Computed values

beta-ThCl$_4$, interstitial thorium (Th$_{\mathrm{i}}$) by r2SCAN+rVV10 with HSE06 band edges (remark: From another starting structure this defect rearranged the whole cell, so a lower form exists, its energies are upper limits, and its levels may be wrong) => zero-phonon line for electron capture in charge state +4 2.85 eV, Franck-Condon shift d$_{FC}$ for capture of an electron by a center of charge +4 0.74 eV, mean phonon energy ħω for electron capture at q = +4 22 meV, classical nonradiative multiphonon (NMP) barrier for electron capture in charge state +4 1.51 eV, PL peak position for radiative electron capture by the +4 charge state 2.11 eV, 300 K emission peak width (FWHM) for capture of a CBM electron by the +4 charge state 0.47 eV